r²SCAN predicts that RbYBe₂F₈ (space group C2/m) has an electron effective mass m_n* (density of states) of 0.70 m0, a N_c at 300 K of 1.5e+19 per cm³, a spacing of the two lowest CBs of 0.58 eV, a m_h of 32 m0, a m_h* (DOS) of 26 m0 and a valence band effective density of states N_v at 300 K of 3.2e+21 per cm³.

r²SCAN gives MgCuAg (space group P4/nmm) a mean Bader effective charge Q_B of Mg of 1.56 e, a mean Bader effective charge Q_B of Cu of -0.82 e and a mean Bader effective charge Q_B of Ag of -0.73 e.

r²SCAN predicts that Sc₆ZnTe₂ (space group P6̄2m) has a K_0 of 74 GPa.

r²SCAN predicts that RbNa₂Np₂O₇ (space group I4/mmm) has an electron effective mass m_n* (density of states) of 4.5 m0, a N_c at 300 K of 2.4e+20 per cm³, a spacing of the two lowest conduction bands in the spin channel of the CBM of 0.00 eV, an energy distance to the bottom of the conduction band of opposite spin of 0.37 eV, a m_h of 16 m0 and a m_h* (DOS) of 21 m0.